Simulation summary

| compound | space group | method | mean atomic volume [A^3/atom] |
|---|---|---|---|
| PbTl2GeCl6 | C2/m, monoclinic | r2SCAN+rVV10 | 29.7 |
| VFrS3 | P-1, triclinic | r2SCAN+rVV10 | 27.9 |
| Li6NI2F | Pmmn, orthorhombic | r²SCAN | 17.6 |
| Zr2Np2O5Se2 | I4/mmm, tetragonal | r²SCAN | 18.3 |